Simulation summary

HISS + one-dimensional multiphonon theory with HSE06 coupling predicts that a lanthanum substitutional on hafnium in monoclinic hafnium dioxide (P2₁/c) (total spin moment of 3 μB in the +2 charge state and 2 μB in the +1 charge state) (remark: the same atoms are lower as another defect; the host also self-traps holes; from an extrapolated curve; such values missed their lab check badly, and real capture can be far faster) has a direct multiphonon capture cross-section at 300 K (hole capture at charge +1) of 1.4e-17 cm².

HISS + one-dimensional multiphonon theory with HSE06 coupling predicts that antisite silicon on the nitrogen sublattice complexed with a nitrogen-site vacancy in β-silicon nitride (at N sites with 3 Si neighbors (average 1.73 Å) and 3 Si neighbors (average 1.74 Å), spin moment 1 μB in the +1 charge state and 0 μB in the 0 charge state, with the 0 charge state in a metastable structure) (remark: from an extrapolated curve; such values missed their lab check badly, and real capture can be far faster) has a direct multiphonon capture cross-section at 300 K (hole capture at charge 0) of 1.6e-19 cm².